Computed values

monoclinic Al₂Se₂ClBr [Cm, No. 8], in the unit cell of Al₂Te₂ClBr by HSE06+D3 (remark: without LO-TO splitting) → top zone-centre optical mode 551 cm-1
tetragonal Sc₃Co₂Ga [P4/mmm, No. 123], uniaxially strained by -2.4% along [001] by PBEsol → lowest Γ-point phonon frequency excluding acoustic modes (imaginary reported as negative) 96.63 cm-1